Ta diffusion along the coincidence interface of Ru(0001) with Si-terminated 3C-SiC(111), matched at 4:3 surface cells, rotated by 30°, SiC strained by 1.4% and 1.4% by DFT-PBEsol (remark: the same calculation in r2SCAN missed its lab check; an idealized interface) → Ta_Ru–V_Ru pair migration barrier along [21̄1̄0] 2.71 eV, Ta_Ru–V_Ru pair migration barrier along [011̄0] 2.71 eV
Ta diffusion along the Σ7 (21-30)[0001] symmetric tilt grain boundary in hcp Ru by DFT-PBEsol (remark: the same calculation in r2SCAN missed its lab check; may depend on the cell's width) → Ta_Ru–V_Ru pair migration barrier along [0001] 2.57 eV, barrier to tantalum migration by an interstitial or interstitialcy mechanism along [0001] 2.47 eV, barrier to tantalum migration by an interstitial or interstitialcy mechanism along [45̄10] 4.50 eV